formula, space group, case, functional, remark, result
K2TeO3, "P-3, No. 147", "potassium vacancy (V_K), 1b position, fractional coordinates 0, 0, 0.5", r2SCAN with HSE06 band edges, further charges may be stable, (−1/0) thermodynamic transition level above the valence band edge 1.47 eV; (−1/0) thermodynamic transition level below the conduction band edge 3.29 eV
barium strontium oxide Ba3SrO4, "Cmmm, No. 65", interstitial barium (Ba_i), r2SCAN with HSE06 band edges, further charges may be stable, (0/+1) thermodynamic transition level above the valence band edge 3.40 eV; (0/+1) thermodynamic transition level below the conduction band edge 0.00 eV
orthorhombic Y3Ge5 (031), -, Ge termination above Ge and Ge, DFT-r2SCAN, -, workfunction 4.05 eV
monoclinic Ga2O3, -, aluminum-zinc pair (Al_Ga–Zn_Ga), DFT-HSE06, -, (0/+1) thermodynamic transition level above the valence band edge 0.69 eV; (0/+1) thermodynamic transition level below the conduction band edge 3.50 eV; (−1/0) thermodynamic transition level above the valence band edge 0.96 eV; (−1/0) thermodynamic transition level below the conduction band edge 3.23 eV